crystal  space group  theory  result
cubic Mg17In12  I-43m, #217  r2SCAN meta-GGA  principal EFG component Vzz at the In site 3.54 ×10²¹ V/m²; asymmetry parameter of the electric field gradient at In 0.22; magnitude of CQ(In) 66.1 MHz; highest In NQR frequency 11.0 MHz
C14H16N2O4  Pc  r2SCAN+rVV10  density of states effective mass for electrons 5.6 m0; effective density of states in the conduction band at room temperature 3.3e+20 cm^-3; energy of the next conduction band above the lowest one 0.00 eV; hole effective mass 20 m0; valence band DOS mass 12 m0; effective valence band density of states (300 K) 1.1e+21 cm^-3
tetragonal VRhPt14  P4/mmm, #123  r2SCAN meta-GGA  nearest-neighbour bond length d(V–Pt) 2.73 Å; nearest-neighbour Pt–Pt distance 2.74 Å; nearest-neighbour bond length d(Rh–Pt) 2.75 Å
hexagonal TlGdS2  P63/mmc, #194  r2SCAN+rVV10  Gd-site μ_spin magnitude (incl. SOC) 6.94 μ_B